Relaxed structures from a DFT study of a Ge vacancy near the interface of HfO2 on Ge(001)

They can include metastable forms and reference structures, such as a clean host or a free molecule. Learned potentials proposed many of the starting structures, and made any amorphous part.

A periodic cell (Ge87H4Hf37O86, charge -3, net moment 1 μB), relaxed in HSE06:
214
Lattice="11.3521 0 0 0 11.3521 0 -0.0988 -0.4446 27.7928" pbc="T T T"
Ge 0.427 2.448 0.508
Ge 8.18 5.526 0.532
Ge 5.884 7.942 0.481
Ge 11.101 8.775 0.506
Ge 2.705 0.031 0.614
Ge 5.128 3.238 0.686
Ge 3.317 5.013 0.68
Ge 8.79 11.312 0.736
Ge 9.836 7.012 1.718
Ge 7.096 9.772 1.739
Ge 4.236 1.36 1.96
Ge 1.498 4.084 1.99
Ge 4.242 6.892 1.966
Ge 1.339 9.894 1.998
Ge 10.138 1.402 2.095
Ge 6.964 4.098 2.059
Ge 11.309 5.593 3.197
Ge 5.693 11.208 3.235
Ge 2.802 8.398 3.299
Ge 8.495 8.4 3.284
Ge 8.526 2.742 3.384
Ge 2.814 2.661 3.486
Ge 5.667 5.592 3.493
Ge 0.04 11.251 3.548
Ge 7.109 1.242 4.729
Ge 1.378 6.96 4.706
Ge 4.257 9.829 4.715
Ge 4.239 4.126 4.843
Ge 9.933 4.218 4.753
Ge 7.102 7.04 4.818
Ge 9.889 9.786 4.797
Ge 1.44 1.307 4.947
Ge 5.704 2.686 6.177
Ge 11.325 2.777 6.231
Ge 2.795 5.568 6.185
Ge 8.524 5.611 6.215
Ge -0.018 8.362 6.175
Ge 5.65 8.441 6.205
Ge 8.485 11.219 6.211
Ge 2.885 11.21 6.251
Ge 9.904 1.311 7.62
Ge 7.099 4.135 7.598
Ge 4.204 7.005 7.607
Ge 1.417 9.777 7.597
Ge 4.304 1.306 7.653
Ge 1.4 4.19 7.654
Ge 9.933 6.992 7.666
Ge 7.08 9.825 7.657
Ge 2.848 2.745 9.032
Ge 5.658 5.578 8.994
Ge 11.304 11.168 8.999
Ge 5.677 -0.12 9.095
Ge 8.538 2.768 9.056
Ge 0.031 5.618 9.098
Ge 2.737 8.333 9.078
Ge 8.544 8.456 9.083
Ge 1.421 1.246 10.351
Ge 7.152 6.911 10.416
Ge 4.173 9.81 10.436
Ge 7.139 1.316 10.461
Ge 4.222 4.216 10.476
Ge 9.923 4.218 10.498
Ge 1.124 7.232 10.635
Ge 10.154 9.646 10.603
Ge 5.642 8.335 11.733
Ge 0.038 2.674 11.759
Ge 2.705 -0.169 11.889
Ge 8.653 -0.101 11.861
Ge 5.717 2.775 11.869
Ge 2.661 5.656 11.862
Ge 8.808 5.892 11.989
Ge 4.192 1.316 13.137
Ge 7.309 4.194 13.088
Ge 7.125 9.78 13.073
Ge 4.141 7.035 13.243
Ge 1.319 4.124 13.27
Ge 1.063 9.721 13.305
Ge 10.05 1.339 13.352
Ge 5.853 5.674 14.299
Ge 5.55 11.103 14.384
Ge 9.082 3.245 14.532
Ge 2.687 2.569 14.639
Ge 10.827 4.954 14.64
Ge 10.844 7.467 14.605
Ge 8.31 8.29 14.647
Ge 3.041 8.851 14.574
O 6.809 7.17 14.752
Ge 0.287 0.218 14.942
O 4.372 10 15.244
H 6.296 0.448 15.543
O 1.53 1.461 15.575
H 0.004 4.52 16.028
O 3.56 2.906 16.128
O 5.718 5.266 16.054
O 8.806 2.919 16.335
O 2.9 5.635 16.298
O 2.617 8.475 16.256
O 7.707 8.891 16.279
O -0.035 7.414 16.399
O 10.74 0.082 16.515
O 8.408 5.915 16.675
Hf 6.557 7.145 16.866
O 7.992 0.41 17.262
O 4.324 0.589 17.363
Hf 4.007 4.465 17.444
Hf 1.81 6.921 17.359
O 4.926 8.025 17.35
O 2.073 10.718 17.425
O 5.826 3.054 17.468
Hf 7.552 4.182 17.457
Hf 4.013 9.807 17.469
Hf 2.462 1.372 17.676
Hf 6.22 1.139 17.93
Hf 9.737 1.523 17.907
Hf 9.809 6.823 18.037
O 10.001 8.874 17.994
O 2.159 3.37 18.092
Hf 8.147 9.863 18.104
O 0.237 5.789 18.169
Hf 0.244 10.193 18.201
O 6.056 10.291 18.25
O 6.028 5.6 18.413
O 7.759 7.698 18.531
O 0.512 1.035 18.644
O 8.044 2.509 18.828
O 10.483 3.273 18.818
O 2.937 5.783 18.796
O 1.593 8.463 18.831
O 9.679 -0.236 18.953
O 8.547 5.101 18.974
Hf 0.829 4.224 19.259
O 3.868 9.833 19.505
O 5.74 0.986 19.843
O 2.852 1.152 19.761
O 4.247 3.748 19.807
Hf 6.97 6.426 19.948
O 10.067 6.919 20.04
O 7.734 10.15 20.142
O 0.355 10.301 20.194
Hf 9.056 3.654 20.41
O 6.051 8.145 20.515
Hf 5.698 10.222 20.463
Hf 3.439 5.451 20.738
Hf 2.355 9.05 20.703
Hf 0.968 0.941 20.776
O 1.25 2.937 20.814
O 10.154 1.587 20.908
Hf 4.397 2.084 20.851
O 1.3 5.531 20.891
Hf 9.503 10.572 21.062
O 7.875 5.202 21.252
O 3.372 7.374 21.259
O 5.402 5.778 21.419
O 10.529 4.457 21.544
Hf 10.886 6.727 21.782
O 1.995 10.793 21.94
O 9.522 8.775 22.007
O 4.193 9.55 21.964
O 8.127 2.958 22.145
O 0.884 8.274 22.075
O 5.429 0.303 22.221
O 3.178 1.716 22.426
O 3.023 4.392 22.445
Hf 5.183 7.753 22.353
O 10.89 -0.137 22.515
O 8.336 0.18 22.472
O 5.333 3.116 22.484
Hf 1.001 4.033 22.558
Hf 6.765 4.48 22.747
O 6.74 9.2 22.831
Hf 9.631 1.764 22.906
Hf 3.629 -0.159 23.228
O 0.338 2.166 23.306
O 9.509 6.471 23.307
O 6.779 6.683 23.308
Hf 0.585 9.777 23.433
O 0.645 5.774 23.516
Hf 8.399 8.239 23.669
Hf 6.735 -0.237 23.789
Hf 3.803 3.223 23.916
O 2.459 9.783 24.216
O 4.623 7.507 24.293
O 9.547 3.399 24.442
O 10.394 8.984 24.537
O 1.853 3.729 24.612
O 4.959 10.466 24.636
O 7.373 4.62 24.686
O 4.867 4.722 24.714
O 9.543 0.966 24.797
O 6.934 1.558 24.824
O 3.048 1.42 24.861
O 8.057 9.945 24.911
Hf 9.336 5.402 25.016
O 0.402 -0.205 25.144
Hf 1.077 1.718 25.171
Hf 6.084 6.303 25.24
Hf 1.419 5.717 25.442
O 8.11 7.031 25.444
Hf 3.658 8.843 25.555
O 2.191 7.498 25.694
Hf 9.823 10.549 25.675
Hf 8.428 2.34 25.787
O 10.959 5.725 26.128
O 5.231 7.793 26.635
O 11.186 2.423 26.665
O 8.624 4.117 26.95
O 2.549 4.923 26.924
H 0.309 7.968 26.978
O 8.571 0.537 27.069
H 5.5 2.407 27.061
O 3.348 9.941 27.208
O 1.568 0.852 27.62
O 6.716 6.055 27.593
O 9.898 9.718 27.651

A periodic cell (Ge87H4Hf37O86, charge -3, net moment 1 μB), relaxed in HSE06:
214
Lattice="11.3521 0 0 0 11.3521 0 -0.0988 -0.4446 27.7928" pbc="T T T"
Ge 0.365 2.396 0.5
Ge 8.163 5.482 0.536
Ge 5.872 7.908 0.491
Ge 11.115 8.715 0.511
Ge 2.67 -0.003 0.625
Ge 3.285 4.974 0.648
Ge 5.101 3.205 0.67
Ge 8.814 11.235 0.705
Ge 9.819 6.978 1.716
Ge 7.086 9.744 1.727
Ge 4.208 6.858 1.947
Ge 4.205 1.337 1.952
Ge 1.458 4.052 1.958
Ge 1.32 9.858 2.016
Ge 10.097 1.358 2.097
Ge 6.933 4.06 2.054
Ge 11.291 5.567 3.187
Ge 5.674 11.19 3.217
Ge 2.788 8.366 3.303
Ge 8.479 8.378 3.275
Ge 8.494 2.71 3.381
Ge 2.779 2.642 3.466
Ge 5.636 5.567 3.478
Ge 0.016 11.228 3.553
Ge 7.07 1.225 4.727
Ge 9.908 4.2 4.737
Ge 1.351 6.938 4.703
Ge 4.24 9.814 4.706
Ge 4.201 4.108 4.826
Ge 7.076 7.023 4.798
Ge 9.857 9.77 4.796
Ge 1.415 1.296 4.943
Ge 5.666 2.678 6.168
Ge 11.301 2.773 6.222
Ge 2.769 5.55 6.179
Ge 8.501 5.602 6.195
Ge 5.636 8.431 6.194
Ge 11.313 8.356 6.167
Ge 2.866 11.2 6.244
Ge 8.45 11.21 6.208
Ge 9.868 1.318 7.598
Ge 7.064 4.142 7.576
Ge 4.175 7.003 7.582
Ge 1.384 9.782 7.592
Ge 4.278 1.301 7.652
Ge 1.377 4.178 7.656
Ge 9.907 6.989 7.65
Ge 7.05 9.822 7.662
Ge 2.826 2.738 9.041
Ge 8.487 2.767 9.03
Ge 5.619 5.58 8.975
Ge 11.256 11.18 8.984
Ge 5.65 -0.118 9.106
Ge 0.015 5.637 9.085
Ge 2.707 8.325 9.055
Ge 8.55 8.478 9.082
Ge 1.364 1.253 10.345
Ge 9.917 4.2 10.443
Ge 7.071 6.99 10.37
Ge 4.127 9.8 10.42
Ge 7.123 1.322 10.469
Ge 4.2 4.229 10.473
Ge 1.1 7.245 10.635
Ge 10.148 9.659 10.626
Ge 0.017 2.704 11.769
Ge 5.617 8.399 11.763
Ge 8.657 -0.055 11.897
Ge 5.66 2.755 11.867
Ge 2.649 5.675 11.857
Ge 8.569 5.725 11.854
Ge 2.631 11.152 11.855
Ge 4.066 1.328 13.093
Ge 10.179 7.285 13.12
Ge 7.061 9.905 13.107
Ge 7.245 4.119 13.176
Ge 4.123 7.061 13.239
Ge 1.279 4.181 13.264
Ge 10.088 1.373 13.404
Ge 1.114 9.764 13.367
Ge 5.831 5.709 14.289
Ge 5.475 -0.132 14.387
Ge 10.743 5.223 14.417
Ge 8.263 8.31 14.527
Ge 2.655 2.638 14.616
Ge 9.164 3.322 14.564
Ge 3.081 8.883 14.598
O 6.769 7.235 14.73
Ge 0.376 0.244 14.99
O 4.391 10.05 15.257
H 6.242 0.605 15.502
O 1.586 1.522 15.649
O 3.787 3.213 15.778
H 11.232 5.365 15.854
O 5.758 5.309 16.027
O 8.907 2.971 16.338
O 2.938 5.778 16.288
O 2.655 8.514 16.262
O 8.035 8.792 16.277
O 10.821 -0.048 16.518
O 8.441 5.92 16.678
Hf 6.613 7.131 16.857
O -0.023 8.095 17.061
O 7.995 0.456 17.249
Hf 4.027 4.522 17.321
O 5.009 8.091 17.293
O 4.301 0.632 17.373
O 5.863 3.072 17.439
Hf 1.805 7.004 17.421
Hf 7.591 4.187 17.451
Hf 4.035 9.829 17.49
O 2.062 10.662 17.51
Hf 6.216 1.17 17.937
Hf 2.397 1.286 17.867
O 2.273 3.335 17.932
O 0.248 5.733 17.891
Hf 9.785 1.579 17.985
Hf 9.836 6.907 18.137
Hf 0.212 9.917 18.093
Hf 8.121 9.914 18.107
O 6.078 10.325 18.216
O 5.959 5.615 18.373
O 7.713 7.683 18.536
O 0.49 1.175 18.671
O 8.103 2.545 18.829
O 10.515 3.41 18.822
O 2.849 5.689 18.798
O 9.823 8.877 18.837
O 9.702 -0.192 18.902
O 1.81 8.39 18.927
O 8.448 5.128 18.992
Hf 0.952 4.276 19.132
O 3.925 9.884 19.529
O 5.748 0.999 19.853
O 2.846 1.12 19.854
O 4.255 3.735 19.893
Hf 6.901 6.406 19.936
O 10.26 6.579 20.025
O 7.717 10.194 20.127
O 0.467 10.289 20.096
Hf 9.121 3.755 20.42
O 6.038 8.154 20.523
Hf 5.708 10.247 20.503
O 1.266 2.962 20.733
Hf 2.408 9.09 20.737
Hf 0.868 0.95 20.805
Hf 3.423 5.43 20.762
O 10.162 1.701 20.85
Hf 4.421 2.081 20.913
O 1.303 5.478 20.864
Hf 9.582 10.254 20.892
O 7.906 5.279 21.28
O 3.382 7.364 21.275
O 5.404 5.766 21.423
O 10.503 4.443 21.724
Hf 10.904 6.68 21.858
O 9.475 8.514 21.899
O 4.197 9.558 21.99
O 1.975 10.832 22.007
O 8.104 2.95 22.084
O 0.879 8.284 22.053
O 5.433 0.306 22.238
O 10.842 -0.248 22.336
O 8.358 0.045 22.419
Hf 5.179 7.742 22.355
O 3.205 1.735 22.486
Hf 0.982 3.982 22.505
O 3.023 4.411 22.491
O 5.33 3.122 22.568
Hf 6.793 4.472 22.728
Hf 9.546 1.651 22.783
O 6.743 9.167 22.832
O 0.338 2.038 23.149
Hf 3.635 -0.148 23.278
O 6.758 6.662 23.325
O 9.525 6.415 23.389
Hf 0.631 9.782 23.398
O 0.734 5.794 23.47
Hf 8.385 8.166 23.679
Hf 6.771 -0.281 23.77
Hf 3.755 3.228 23.956
O 2.499 9.72 24.199
O 4.613 7.489 24.302
O 9.583 3.369 24.441
O 10.384 8.956 24.43
O 1.739 3.672 24.584
O 9.697 0.913 24.747
O 7.338 4.604 24.669
O 4.98 10.481 24.66
O 7.11 1.495 24.784
O 4.784 4.708 24.843
O 2.939 1.39 24.882
O 8.072 9.894 24.912
O 0.448 -0.299 25.113
Hf 0.955 1.687 25.073
Hf 9.298 5.351 25.06
Hf 6.048 6.267 25.248
Hf 1.413 5.697 25.405
O 8.084 7.007 25.468
Hf 3.654 8.813 25.571
Hf 9.852 10.478 25.635
O 2.196 7.468 25.742
Hf 8.585 2.263 25.793
O 10.965 5.697 26.107
O 5.228 7.769 26.65
O 11.065 2.317 26.657
O 2.509 4.841 26.892
O 8.63 0.45 27.036
O 8.617 4.078 26.951
H 0.371 7.895 27.012
H 5.482 2.364 27.054
O 3.328 9.919 27.223
O 6.701 6.016 27.615
O 9.923 9.644 27.631
O 1.491 0.786 27.658

A periodic cell (Ge87H4Hf37O86, charge -4), relaxed in HSE06:
214
Lattice="11.3521 0 0 0 11.3521 0 -0.0988 -0.4446 27.7928" pbc="T T T"
Ge 0.428 2.452 0.513
Ge 8.178 5.528 0.534
Ge 5.884 7.943 0.483
Ge 11.097 8.78 0.516
Ge 2.705 0.035 0.612
Ge 5.13 3.243 0.696
Ge 3.318 5.016 0.694
Ge 8.788 11.319 0.742
Ge 9.835 7.013 1.724
Ge 7.095 9.774 1.747
Ge 4.237 1.36 1.965
Ge 1.5 4.083 2.002
Ge 4.245 6.897 1.976
Ge 1.337 9.903 2.002
Ge 10.138 1.408 2.103
Ge 6.966 4.104 2.07
Ge 11.311 5.598 3.208
Ge 5.691 11.21 3.247
Ge 2.799 8.405 3.307
Ge 8.498 8.404 3.293
Ge 8.53 2.752 3.397
Ge 2.816 2.655 3.498
Ge 5.672 5.6 3.508
Ge 0.039 11.257 3.559
Ge 7.112 1.246 4.738
Ge 1.38 6.965 4.72
Ge 4.25 9.831 4.728
Ge 9.939 4.228 4.771
Ge 7.111 7.048 4.835
Ge 9.892 9.789 4.812
Ge 4.24 4.128 4.851
Ge 1.438 1.309 4.967
Ge 5.707 2.691 6.187
Ge 2.8 5.571 6.199
Ge 8.543 5.631 6.243
Ge -0.014 8.366 6.195
Ge 5.651 8.447 6.212
Ge 8.486 11.226 6.224
Ge 11.327 2.786 6.252
Ge 2.872 11.2 6.276
Ge 9.915 1.309 7.637
Ge 7.108 4.144 7.605
Ge 4.208 7.014 7.616
Ge 1.406 9.77 7.643
Ge 4.298 1.306 7.657
Ge 1.396 4.208 7.678
Ge 9.946 7.015 7.714
Ge 7.08 9.824 7.666
Ge 2.85 2.745 9.037
Ge 5.667 5.582 8.998
Ge 11.26 11.143 9.041
Ge 5.679 -0.111 9.096
Ge 8.542 2.776 9.061
Ge 0.076 5.662 9.148
Ge 2.728 8.298 9.108
Ge 8.566 8.516 9.116
Ge 1.414 1.237 10.344
Ge 7.165 6.931 10.403
Ge 4.178 9.803 10.426
Ge 7.122 1.339 10.47
Ge 4.251 4.195 10.482
Ge 9.942 4.23 10.496
Ge 10.17 9.629 10.731
Ge 1.159 7.247 10.767
Ge 5.645 8.331 11.737
Ge 8.624 -0.076 11.81
Ge 0.039 2.667 11.762
Ge 2.706 5.607 11.821
Ge 2.707 -0.178 11.878
Ge 5.728 2.781 11.866
Ge 8.821 5.91 11.979
Ge 4.199 1.307 13.127
Ge 7.329 4.203 13.082
Ge 7.133 9.791 13.059
Ge 4.147 7.006 13.234
Ge 10.032 1.329 13.341
Ge 1.342 4.117 13.256
Ge 1.065 9.672 13.265
Ge 5.869 5.67 14.291
Ge 5.55 11.089 14.379
Ge 9.103 3.248 14.521
Ge 2.683 2.548 14.626
Ge 10.852 4.955 14.63
Ge 10.844 7.465 14.602
Ge 8.316 8.294 14.636
Ge 3.043 8.828 14.562
O 6.817 7.171 14.756
Ge 0.273 0.187 14.918
O 4.372 9.986 15.248
H 6.281 0.446 15.546
O 1.529 1.43 15.566
H 0.026 4.522 16.02
O 3.541 2.885 16.136
O 5.733 5.257 16.055
O 8.819 2.92 16.335
O 2.903 5.625 16.301
O 2.622 8.459 16.257
O 7.71 8.891 16.279
O -0.036 7.405 16.41
O 10.735 0.074 16.512
O 8.413 5.914 16.677
Hf 6.564 7.142 16.858
O 7.991 0.407 17.256
O 4.322 0.577 17.358
Hf 7.554 4.178 17.446
Hf 4.007 4.454 17.439
Hf 1.808 6.915 17.357
O 4.931 8.014 17.357
O 2.074 10.707 17.427
O 5.825 3.047 17.462
Hf 4.012 9.793 17.454
Hf 2.462 1.367 17.641
Hf 6.216 1.131 17.916
Hf 9.736 1.522 17.888
Hf 9.813 6.819 18.032
O 10.001 8.871 17.999
O 2.164 3.359 18.102
Hf 8.149 9.86 18.098
O 0.237 5.78 18.178
Hf 0.24 10.194 18.19
O 6.058 10.283 18.248
O 6.03 5.592 18.415
O 7.764 7.694 18.531
O 0.517 1.031 18.633
O 8.045 2.505 18.823
O 10.487 3.263 18.821
O 2.938 5.771 18.798
O 1.592 8.451 18.833
O 9.678 -0.232 18.948
O 8.551 5.092 18.969
Hf 0.833 4.216 19.261
O 3.869 9.823 19.499
O 5.741 0.98 19.834
O 2.856 1.147 19.755
O 4.253 3.742 19.812
Hf 6.975 6.421 19.941
O 10.067 6.913 20.042
O 7.737 10.147 20.14
O 0.35 10.298 20.188
Hf 9.057 3.644 20.403
O 6.055 8.139 20.512
Hf 5.699 10.216 20.451
Hf 3.442 5.444 20.738
Hf 2.357 9.042 20.695
Hf 0.981 0.933 20.753
Hf 4.399 2.075 20.846
O 1.25 2.93 20.821
O 10.157 1.579 20.911
O 1.301 5.524 20.894
Hf 9.506 10.579 21.055
O 7.878 5.196 21.247
O 3.375 7.368 21.257
O 5.404 5.773 21.42
O 10.53 4.447 21.546
Hf 10.89 6.716 21.779
O 1.997 10.787 21.929
O 9.525 8.781 22.009
O 4.196 9.545 21.96
O 8.129 2.953 22.142
O 0.884 8.269 22.073
O 5.431 0.3 22.215
Hf 5.188 7.749 22.349
O 3.18 1.71 22.424
O 3.024 4.386 22.447
O 10.89 -0.14 22.52
O 8.336 0.181 22.471
O 5.336 3.112 22.484
Hf 1.002 4.025 22.564
Hf 6.768 4.477 22.742
O 6.742 9.196 22.831
Hf 9.637 1.763 22.908
Hf 3.63 -0.165 23.221
O 0.337 2.168 23.327
O 9.512 6.469 23.306
O 6.782 6.68 23.305
Hf 0.581 9.773 23.429
O 0.648 5.766 23.519
Hf 8.403 8.239 23.666
Hf 6.737 -0.239 23.784
Hf 3.808 3.217 23.916
O 2.457 9.782 24.212
O 4.625 7.505 24.289
O 9.54 3.398 24.442
O 10.395 8.982 24.54
O 1.863 3.726 24.62
O 4.959 10.462 24.63
O 7.37 4.619 24.683
O 4.863 4.721 24.719
O 9.538 0.964 24.797
O 6.928 1.554 24.823
O 3.056 1.416 24.86
O 8.058 9.945 24.909
Hf 9.334 5.399 25.017
O 0.401 -0.206 25.146
Hf 1.086 1.712 25.185
Hf 6.084 6.302 25.24
Hf 1.421 5.711 25.448
O 8.111 7.029 25.442
Hf 3.658 8.842 25.553
O 2.193 7.495 25.687
Hf 9.822 10.549 25.678
Hf 8.422 2.337 25.788
O 10.958 5.72 26.126
O 5.229 7.792 26.634
O 11.188 2.428 26.666
O 8.618 4.116 26.947
O 2.543 4.93 26.938
H 0.303 7.968 26.988
O 8.568 0.542 27.069
H 5.501 2.418 27.068
O 3.34 9.943 27.199
O 1.573 0.861 27.611
O 6.714 6.055 27.587
O 9.895 9.725 27.652

A periodic cell (Ge87H4Hf37O86, charge -4), relaxed in HSE06:
214
Lattice="11.3521 0 0 0 11.3521 0 -0.0988 -0.4446 27.7928" pbc="T T T"
Ge 11.07 8.834 0.436
Ge 0.423 2.472 0.503
Ge 8.183 5.54 0.518
Ge 5.886 7.969 0.488
Ge 2.71 0.053 0.606
Ge 8.767 0.016 0.653
Ge 5.13 3.261 0.686
Ge 3.325 5.038 0.694
Ge 9.839 7.051 1.679
Ge 7.1 9.814 1.719
Ge 4.232 1.385 1.958
Ge 1.499 4.101 1.991
Ge 4.248 6.915 1.976
Ge 1.32 9.912 1.962
Ge 10.117 1.42 2.062
Ge 6.968 4.121 2.055
Ge 11.306 5.627 3.178
Ge 5.686 11.229 3.23
Ge 2.786 8.42 3.287
Ge 8.501 8.431 3.261
Ge 8.526 2.764 3.379
Ge 2.81 2.675 3.489
Ge 5.675 5.611 3.497
Ge 0.023 11.266 3.519
Ge 7.105 1.262 4.723
Ge 9.936 4.25 4.743
Ge 1.374 6.978 4.705
Ge 4.242 9.847 4.71
Ge 4.241 4.141 4.838
Ge 7.115 7.07 4.808
Ge 9.888 9.804 4.793
Ge 1.424 1.312 4.936
Ge 5.697 2.699 6.179
Ge 11.319 2.795 6.219
Ge 2.797 5.577 6.181
Ge 8.54 5.649 6.218
Ge -0.019 8.38 6.181
Ge 5.648 8.458 6.193
Ge 8.48 11.239 6.205
Ge 2.857 11.207 6.259
Ge 4.292 1.304 7.646
Ge 9.904 1.329 7.613
Ge 1.404 4.19 7.649
Ge 7.101 4.166 7.581
Ge 4.196 7.027 7.597
Ge 1.391 9.783 7.641
Ge 9.952 7.014 7.698
Ge 7.088 9.829 7.65
Ge 2.846 2.737 9.038
Ge 8.515 2.781 9.036
Ge 5.644 5.585 8.978
Ge 11.234 11.16 9.033
Ge 5.68 -0.116 9.082
Ge 0.096 5.652 9.112
Ge 2.707 8.294 9.098
Ge 8.595 8.535 9.109
Ge 1.385 1.243 10.348
Ge 9.982 4.192 10.442
Ge 7.112 7.001 10.353
Ge 4.174 9.787 10.4
Ge 7.116 1.343 10.458
Ge 4.24 4.204 10.476
Ge 1.127 7.224 10.763
Ge 10.169 9.655 10.761
Ge 8.62 -0.028 11.84
Ge 0.028 2.655 11.813
Ge 2.703 5.605 11.828
Ge 8.63 5.736 11.822
Ge 5.632 8.365 11.768
Ge 2.701 11.15 11.831
Ge 5.695 2.759 11.854
Ge 4.129 1.315 13.123
Ge 7.347 4.09 13.13
Ge 10.243 7.274 13.114
Ge 7.088 9.877 13.083
Ge 4.169 6.97 13.248
Ge 1.195 9.644 13.195
Ge 1.325 4.14 13.283
Ge 10.052 1.304 13.427
Ge 5.93 5.647 14.263
Ge 5.498 -0.211 14.397
Ge 10.788 5.199 14.422
Ge 8.302 8.301 14.514
Ge 2.622 2.528 14.643
Ge 9.202 3.29 14.61
Ge 3.091 8.803 14.57
O 6.798 7.216 14.699
Ge 0.34 0 14.853
O 4.377 9.991 15.252
H 6.272 0.5 15.543
O 1.507 1.331 15.546
H -0.056 5.356 15.852
O 5.882 5.204 16.007
O 3.511 2.854 16.121
O 2.604 8.454 16.235
O 7.975 8.812 16.251
O 10.909 10.815 16.339
O 8.801 3.019 16.367
O 2.997 5.638 16.37
O 8.46 5.949 16.686
Hf 6.585 7.132 16.807
O -0.013 7.916 17.024
O 4.961 8.044 17.249
O 4.291 0.531 17.309
Hf 7.505 4.192 17.417
Hf 1.813 6.912 17.41
O 8.043 0.504 17.45
O 5.796 3.022 17.474
Hf 3.981 4.403 17.516
Hf 3.987 9.783 17.48
Hf 2.398 1.325 17.61
O 2.063 10.649 17.552
Hf 6.164 1.092 17.892
O 0.242 5.664 17.953
Hf 0.217 9.733 17.996
O 2.21 3.328 18.116
Hf 8.152 9.825 18.105
Hf 9.813 6.743 18.175
O 6.088 10.277 18.2
Hf 9.702 1.583 18.415
O 5.819 5.607 18.362
O 0.487 1.24 18.545
O 7.606 7.703 18.516
O 9.836 8.654 18.828
O 9.828 10.935 18.795
O 2.787 5.674 18.892
O 1.831 8.315 18.9
O 8.045 2.713 18.978
O 10.457 3.48 18.97
O 8.313 5.242 18.951
Hf 0.904 4.271 19.27
O 3.931 9.873 19.529
O 2.872 1.14 19.729
O 5.727 0.986 19.807
O 4.242 3.773 19.871
Hf 6.771 6.435 19.89
O 0.537 10.232 20.044
O 7.747 10.2 20.109
O 10.199 6.173 20.182
Hf 9.046 4.009 20.439
O 5.972 8.17 20.501
Hf 5.728 10.247 20.486
Hf 0.994 0.878 20.578
O 10.07 1.368 20.576
Hf 2.412 9.11 20.708
O 1.249 2.889 20.829
Hf 3.393 5.446 20.834
Hf 4.407 2.083 20.853
Hf 9.591 10.429 20.898
O 1.228 5.452 21.002
O 7.82 5.418 21.303
O 3.343 7.373 21.32
O 5.353 5.799 21.462
O 10.44 3.901 21.904
Hf 10.974 6.774 21.916
O 9.559 8.61 21.897
O 2.017 10.851 21.949
O 8.057 3.018 22.046
O 4.19 9.567 21.994
O 0.905 8.338 22.113
O 5.443 0.325 22.178
O 10.903 -0.108 22.347
O 8.379 0.162 22.349
Hf 5.175 7.779 22.373
O 3.233 1.752 22.466
O 5.336 3.153 22.485
O 3.028 4.403 22.521
Hf 0.999 3.91 22.615
Hf 9.683 1.842 22.709
Hf 6.766 4.504 22.745
O 6.768 9.218 22.735
Hf 3.661 -0.124 23.248
O 9.538 6.455 23.34
O 6.772 6.71 23.349
O 0.354 2.079 23.406
Hf 0.609 9.903 23.409
O 0.64 5.74 23.511
Hf 8.401 8.227 23.624
Hf 6.819 -0.184 23.688
Hf 3.854 3.22 23.948
O 4.622 7.519 24.31
O 2.451 9.876 24.263
O 9.546 3.425 24.426
O 10.355 9.076 24.422
O 9.353 0.994 24.612
O 5.005 10.449 24.59
O 6.777 1.612 24.736
O 1.874 3.716 24.662
O 7.378 4.582 24.701
O 4.88 4.745 24.762
O 3.112 1.425 24.902
O 8.004 9.917 24.866
Hf 9.359 5.395 25.049
O 0.324 -0.14 25.119
Hf 1.141 1.733 25.234
Hf 6.088 6.323 25.266
Hf 1.452 5.738 25.439
O 8.125 7.029 25.441
Hf 3.685 8.89 25.539
Hf 8.303 2.419 25.638
Hf 9.746 10.638 25.579
O 2.205 7.53 25.655
O 10.994 5.752 26.133
O 5.234 7.819 26.643
O 11.205 2.46 26.665
O 8.621 4.13 26.933
O 2.561 4.983 26.944
H 0.292 8.028 26.915
O 8.534 0.589 26.98
H 5.499 2.431 27.059
O 3.372 9.965 27.211
O 1.574 0.875 27.598
O 6.711 6.074 27.593
O 9.871 9.776 27.57
